Task: estimate the r²SCAN+rVV10//rev-vdW-DF2 result for SiH2I2 adsorbed on Si-terminated Mo3Si(110) precovered with 3.7 N(CH3)2 per nm² (1.35 nm² cell) (remark: the same calculation in rev-vdW-DF2 missed its lab check on clean surfaces; the layer rearranges into a higher form than its reference, and a lower one may exist; an adsorbed state may be short-lived; it may split as it lands; the search may have missed a lower arrangement of the layer).
Answer: adsorption energy difference from the bare surface (positive if weaker) 0.43 eV

Task: estimate the rev-vdW-DF2 result for a PtSSe-GaS heterobilayer in AbbA CbA stacking with PtSSe uppermost, its Se atoms at the interface, Pt in the middle and S outermost (stacking listed bottom to top, anions in uppercase, layers strained to a common in-plane lattice constant) (remark: not checked against measurements).
Answer: potential step ΔV (upper minus lower vacuum) -848.9 mV, interlayer shear mode of rigid layers 15.7 cm-1 and rigid-layer breathing mode frequency 25.1 cm-1

Task: estimate the transition-state theory on r²SCAN+rVV10 result for the reaction OMe* + H* → MeOH (ligand's removal by adsorbed hydrogen; following MeOH → OMe* + H*) on clean (111) surface of Al (slab model with a 1.10 nm² lateral cell) (remark: not checked against measurements).
Answer: decadic logarithm of the kinetic constant for passing over the barrier, k in s⁻¹, at 100 °C -1.5, decadic logarithm of the kinetic constant for passing over the barrier, k in s⁻¹, at 200 °C 1.7, decadic logarithm of the kinetic constant for passing over the barrier, k in s⁻¹, at 300 °C 3.8 and decadic logarithm of the kinetic constant for passing over the barrier, k in s⁻¹, at 400 °C 5.3

Q: What does r2SCAN give for Fe diffusion via vacancies in OsAl (Pm-3m, cubic) (substitutional on the Os site, paired with V_Os)?
A: The net atomic charge of Fe from Bader analysis, lowest-energy state is -0.13 e, the magnetic moment of Fe in the lowest-energy state is 2.72 μB, the defect-induced volume change upon relaxation, lowest-energy state is -0.9 Å³, the nearest iron-aluminum separation in the lowest-energy state is 2.61 Å and the nearest iron-osmium separation in the lowest-energy state is 2.79 Å.

Task: estimate the TASK result for the nitrogen-vacancy–hydrogen complex near the interface of Al2O3-capped GaN(0001) (at a depth of 1.5 Å in GaN, measured from interface 1 between its Ga face (0001) and Al2O3) (remark: one site in one model; includes a wider rearrangement of the stack; its depth differs with its charge; the same calculation in HSE06 missed its lab check).
Answer: trap energy E_T − E_V for the 0/-2 transition, with respect to the GaN valence band 3.07 eV

Task: estimate the RPBE//rev-vdW-DF2 result for the surface reaction Mo(CO)5* → Mo(CO)4* + CO* on tetragonal MoSi2(110) (Mo/Si termination) (remark: this method puts whole depositions too far uphill; a pose with a barely broken bond is lower; a ligand is bound by another atom than usual).
Answer: reaction energy for separately adsorbed reactants and products -1.10 eV

Q: What does HSE06//r²SCAN+rVV10 give for Ge(100)-(2×1), with one OH and one H on each dimer, and every OH on the same side of the row, after replacing 0.8 OH per nm² by F (1.28 nm² cell) (remark: r2SCAN+rVV10 missed its lab check on level shifts)?
A: The vacuum-referenced VBM of the slab's upper half is -5.54 eV and the lowest unoccupied state in the upper half of the slab, referenced to the vacuum level is -3.79 eV.

Q: What does PBEsol ΔSCF on r²SCAN+rVV10 geometries give for a surface Cu atom (bonded to O, and to O of the adsorbate; 0.5 Å below the adsorbate-free surface's top heavy atom; one of 2 alike) beside reacted 2,2,6,6-tetramethyl-3,5-heptanedione (enol) (split into C11H19O2 (on Cu) and H (on O)) on clean Cu2O(111) surface (adsorbed at a surface density of 0.81 × 10¹⁴ per cm²) (remark: its lab check passed, but had no case like this; another termination may be more stable; the surface is metastable, as it has a lower form; includes a rearrangement of the slab; other products may be lower; less sure for a transition metal in a compound)?
A: The Cu 2p3/2 core-level shift with respect to the substrate line is 0.19 eV.

Q: What does PW6B95-D3(BJ)//ωB97X-D3(BJ) give for gas-phase ligand exchange between InH2(CH3) and AlH3 to form InH3 and AlH2(CH3) (remark: not checked against measurements)?
A: The enthalpy change of the reaction at 298 K is -24.1 kJ mol⁻¹.

Task: estimate the DD-r²SCAN result for Na_Al in wurtzite AlN (P63mc, hexagonal) (net spin moment: 3 μB for charge +1, 2 μB for charge 0) (remark: the spin is unsure).
Answer: (+/0) CTL above the VBM 1.42 eV and (+/0) CTL below the CBM 5.23 eV

Task: estimate the transition-state theory on RPBE with r²SCAN+rVV10's prefactor result for a single Si adatom on Cu(110) (remark: the same calculation in r2SCAN+rVV10 missed its lab check on barriers).
Answer: hopping rate per path in the second easiest direction at 25 °C 3e-12 s⁻¹, hopping rate per path in the second easiest direction at 100 °C 2.2e-07 s⁻¹, hopping rate per path in the second easiest direction at 250 °C 0.077 s⁻¹ and hopping rate per path in the second easiest direction at 400 °C 92 s⁻¹

Task: estimate the LAK on r²SCAN+rVV10 geometries result for HfS2 (P-3m1) with P on 2.08% of the S sites (6.2×10²⁰ cm⁻³) (neutral dopants periodically arranged in the layered bulk, cell fixed to the undoped r2SCAN+rVV10 one, spin-orbit interaction omitted) (remark: not checked against measurements).
Answer: M_tot per dopant 1 μB, μ(P) 0.34 μB and magnetization on the sites adjacent to P 0.02 μB

Q: What does CCSD(T)//ωB97X-D3(BJ) give for the WCl3Br⁺ + Br + 2e⁻ channel in electron ionization of gaseous WCl3Br2 (remark: not checked against measurements; some of this molecule's thresholds have a large triples correction)?
A: The E_th (thermochemical, 0 K) is 10.12 eV.

Q: What does r²SCAN+rVV10 give for tetragonal (P42/nmc) ZrO2 with Y on 6.25% of the cation sites and Cl on 3.12% of the anion sites (stress-free, one quasi-random Zr30Y2O62Cl2 cell) (remark: this method missed its lab check; the tetragonal cell is distorted, and is tetragonal only on average; linear only in small fields)?
A: The mean static relative permittivity at constant strain is 61.6, the lowest principal static κ at fixed strain is 19.4, the intermediate principal component of the static permittivity tensor (clamped) is 69.8 and the ε_max^S (static, largest principal value) is 95.6.

Q: What does ωB97M-V/SMD//B3LYP-D4 give for In–O bond cleavage in the indium silicate cluster model In(OH)2(H2O)–OSi(OH)3 by aqueous H2O2 with the reagent's O–O bond left intact (3 added explicit waters, c(etchant) = 1 mol/L, via initial addition of the new group to the metal) (remark: this method missed its lab check; a structure keeps a stray imaginary mode; the metal has fewer neighbors than in many solids, so may react far more easily than its film; the metal may hold too few waters; ωB97M-V's barriers on metals are below measured ones; forms with a further bridge, which can be much lower, were left out)?
A: The ΔG‡ at 25 °C (maximum rise in G from the reactants or any prior minimum) is 42.8 kJ mol⁻¹ and the log10 of the reaction rate per bond in 1/s from the Eyring equation at 25 °C with 1 M etchant is 5.3.

Task: estimate the LAK on r²SCAN geometries result for an O atom (bonded to 1 In, 1 Ga and 1 Zn; 2.68 Å from the defect) at interstitial H (charge -1; as a hydroxyl; nearest metals Ga at 2.4 Å, Ga at 2.7 Å, In at 2.8 Å, In at 3.0 Å and Ga at 3.1 Å) in amorphous In-Ga-Zn-O (In:Ga:Zn = 1:4:1) (remark: such values missed their lab check; a learned potential made the glass; metals trap two of the electrons, and in HSE06 such forms are almost never as stable as charge +1; the sign means little, as η is near 1).
Answer: C_Q (e²qQ/h) of ¹⁷O -4.34 MHz